First-principles data

HSE06 predicts that a vacancy of N in wurtzite AlN (P63mc) (charge 0, spin 1/2, about Cs symmetry, nucleus: N with 4 Al at 1.88 to 1.89 Å, 3.74 Å from the atom with the most spin, mean of 2 alike) has an isotropic ¹⁴N hfcc of 13.2 MHz, a nitrogen-14 anisotropic hyperfine parameter (A∥ − a)/2 of 1.54 MHz, a ¹⁴N quadrupole coupling constant e²qQ/h of -0.16 MHz, an electric field gradient asymmetry parameter of 0.87, a Voronoi spin population of the atom of 0.033 electrons and an atomic s spin population ρs (PAW sphere) of 0.004 electrons.